{"compound": "interstitial O near the interface of SiO2 on Si0.5Ge0.5(001) strained to Si", "system": "1.7 Å into the Si0.5Ge0.5 from interface 1, bonded to 2 Si at charge 0, bonded to 3 Si at charge -2", "method": "HISS", "remark": "one site in one model; shallow levels aren't counted", "charge state stable throughout the band gap of Si₀.₅Ge₀.₅ [e]": 0.00}
{"compound": "Q³ α-cristobalite SiO₂(101) surface (4.9 SiOH nm⁻²)", "system": "band of the wag of NH2 bonded to N and Ru (mixed with the N-N stretch of NH2 bonded to N and Ru; skeletal bend at Ru bonded to two N and two O; one mode per cell) at the reacting site after the step O-Ru(EtCp)* + N2H4 → O-Ru(NHNH2)* + EtCpH (earlier: Ru(EtCp)(dmpd) binds at O-H and loses dmpd as Hdmpd; dmpd = 2,4-dimethylpentadienyl), 1.6 nm² surface cell", "method": "r²SCAN+rVV10", "remark": "the product may have lower forms", "share of the assigned vibration in the band [%]": 37}
{"compound": "TaB₂ (tantalum diboride)", "space_group": "P6/mmm", "system": "Zn diffusion via vacancies, replacing tantalum, with a tantalum-site vacancy as its partner", "method": "r2SCAN", "QTAIM charge of Zn in the ground-state configuration [e]": 0.72, "magnetic moment of Zn in the lowest-energy state [μB]": 0, "relaxation volume in the lowest-energy state [Å^3]": -2.7, "shortest Zn-B distance in the lowest-energy state [Å]": 2.07}
{"compound": "a 4-layer stack of H-MoTe2 in AbA CaC BcB CbC stacking", "system": "sites lettered from the bottom, anions in capitals", "method": "rev-vdW-DF2", "remark": "not checked against measurements; sensitive to the choice of valence shells", "E_b per interface [meV/Å^2]": 23.21}
{"compound": "amorphous In-Ga-Zn-O (In:Ga:Zn = 1:1:2)", "system": "Zn atom (bonded to 4 O; 3.70 Å from the defect) at an O vacancy (charge +2; the missing O was bonded to 1 In and 2 Ga; nearest metals Ga at 1.8 Å, In at 2.4 Å, Ga at 2.7 Å, Ga at 3.2 Å and In at 3.6 Å)", "method": "LAK on r²SCAN geometries", "remark": "such values missed their lab check; a learned potential made the glass", "electric quadrupole interaction constant C_Q(⁶⁷Zn) [MHz]": -11.0}
{"compound": "substitutional Zn on Cu sites at the (112)[11̄0] symmetric tilt grain boundary of θ-phase CuAl₂", "system": "A = 0.83 nm² per solute", "method": "RPBE", "remark": "not checked against measurements; the fracture surfaces are metastable", "solute-induced change in the work of separation per solute atom in the Rice-Wang model, lowest-energy site on either fracture surface (negative = embrittling) [eV]": -0.29}
{"compound": "reaction Al(CH3CH(CH2)CH3)(dmap)* → Al(CH3CH(CH2)CH3)* + dmap* on Al-terminated Ni2Al3(10-11)", "system": "dmap: 1-dimethylamino-2-propoxide", "method": "rev-vdW-DF2", "remark": "this method puts whole depositions too far uphill", "ΔE_r (each adsorbed species calculated separately) [eV]": -0.17}
{"compound": "the aqueous half-reaction [GeF3(OH)2]⁻ + 2 H⁺ + 2 e⁻ ⇌ [GeF3]⁻ + 2 H2O", "method": "ωB97M-V/SMD//B3LYP-D4 with no outer waters", "remark": "this method missed its lab check; the method's mean absolute error on like measurements is 0.49 V", "standard potential E° vs. SHE [V]": -0.05}
{"compound": "Co(CO)₄* dissociation to Co(CO)₃* and CO* on the Si-terminated CoSi₂(111) surface at a precoverage of 8.1 Cl nm⁻²", "system": "supercell area of 1.12 nm²", "method": "harmonic transition-state theory on RPBE//rev-vdW-DF2", "remark": "the surface itself rearranges; may be too fast, as any rise to the separated fragments isn't counted; the reactant is unbound in this method, so this means little", "log10 of the forward rate constant in s⁻¹ at 200 °C": -0.8, "log10 of the forward rate constant in s⁻¹ at 300 °C": 1.7, "log10 of the forward rate constant in s⁻¹ at 400 °C": 3.5}
{"compound": "amorphous In-Ga-Zn oxide (In:Ga:Zn = 2:3:1)", "system": "O atom (bonded to 3 Ga; 2.55 Å from the defect) at interstitial H (charge -1; as a hydroxyl; nearest metals Ga at 2.4 Å, Zn at 2.6 Å, In at 2.8 Å, Ga at 3.0 Å and Ga at 3.1 Å)", "method": "LAK on r²SCAN geometries", "remark": "such values missed their lab check; a learned potential made the glass; metals trap two of the electrons, and in HSE06 such forms are almost never as stable as charge +1; includes a lasting rearrangement of the glass; the sign means little, as η is near 1", "¹⁷O NMR quadrupolar coupling parameter C_Q [MHz]": 5.22}
{"compound": "bare Cu(100)", "system": "Cl atom (in Cl2HSi; bonded to Si, and to Cu of the surface) of reacted SiHCl3 (split into Cl2HSi (on Cu) and Cl (on Cu)), coverage 0.99 per nm²", "method": "r²SCAN ΔSCF on r²SCAN+rVV10 geometries", "remark": "not checked against measurements; other products may be lower", "Cl 2p3/2 binding energy shift relative to Cl bonded to Si in gas-phase SiHCl₃ (work function of the adsorbate-free surface added) [eV]": -3.04, "Cl 2p3/2 BE shift, initial-state part (adsorbate-free surface WF added, reference: Cl bonded to Si in gas-phase SiHCl₃) [eV]": -0.03, "Cl 2p3/2 BE shift due to final-state effects, referenced to Cl bound to Si in SiHCl₃ vapor (WF of the adsorbate-free surface added to the BE) [eV]": -3.01}
{"compound": "oxygen interstitial near the heterointerface of an amorphous Al₂O₃ film on amorphous In₃GaZn₂O₈", "system": "2.2 Å into amorphous Al₂O₃ from interface 1, bonded to 1 Al + 1 In + 1 O at charge +2 and to 2 Al + 1 In at charge -2", "method": "HISS", "remark": "one site in one model; the glass itself may hold the carrier; the same calculation in HSE06 missed its lab check", "Fermi level above the amorphous In₃GaZn₂O₈ VBM at which charge states +2 and +1 have equal formation energy [eV]": 0.45}